| crystal | case | functional | result |
|---|---|---|---|
| cubic diamond (C) | Ag_C, charge +1, spin 1, about C3v symmetry, nucleus: C with 3 C at 1.48 to 1.51 Å and 1 Ag at 1.89 Å, with the most spin, mean of 3 alike | HSE06 hybrid DFT | isotropic ¹³C hyperfine coupling a 28.2 MHz; axial ¹³C hyperfine coupling b (A∥ = a + 2b) 24.7 MHz; net spin on the atom (in its Voronoi cell) 0.400 electrons; net s spin on the atom (in its PAW sphere) 0.017 electrons; net p spin on the atom (in its PAW sphere) 0.267 electrons |
| 4H-SiC | Ti_Si–Mg_Si pair, 4H polytype, charge -1, spin 1/2, on the quasi-cubic site of Si and the quasi-cubic site of Si, about C1 symmetry, nucleus: C with 3 Si at 1.85 to 1.87 Å and 1 Mg at 2.18 Å, with the most spin | PBEsol on HSE06 geometries | isotropic ¹³C hyperfine coupling a 27.3 MHz; axial ¹³C hyperfine coupling b (A∥ = a + 2b) 36.0 MHz; net spin on the atom (in its Voronoi cell) 0.385 electrons |